Calculated properties

According to MACE-MPA-0 (machine-learned potential), Ca2Cu3Zn (No. 194) has a lowest zone-center optical phonon frequency (negative if imaginary) of 74.16 cm^-1.

According to GGA-PBEsol, AgMnSe2 (No. 160) (remark: not the ground state) has a lowest zone-center optical phonon frequency (negative if imaginary) of 50.32 cm^-1.